Calculated properties

Crystal, Symmetry, Theory, Computed band gap [eV]
Hf2Nb2NiPd, P4mm, LDA, 0.00